| crystal | space group | functional | result |
|---|---|---|---|
| monoclinic ordered K$_{2}$PtTe$_{0.5}$Se$_{1.5}$ | Cm | DFT-PBEsol | alloy formation enthalpy from the Immm parent compounds K$_{2}$PtTe$_{2}$ and K$_{2}$PtSe$_{2}$ 10.29 meV atom⁻¹ |
| β-Ge3N4 | P63/m | DFT-HSE06 | calculated energy band gap 3.85 eV |